Computed values

Compound; Case; Theory; Remark; Relative free energy of the product complex (PC) at 25 °C, with the sum of the isolated reactants set to zero [kJ mol⁻¹]
H3PO4-promoted hydrolytic cleavage of the Si–O bond of Si(NH2)(OH)2-OSiH3 (a cluster representing silicon oxynitride) in water; explicit solvation by 3 further H2O, 1 mol dm⁻³ etchant, by an associative mechanism; ωB97M-V/SMD//B3LYP-D4; this method missed its lab check; 23.4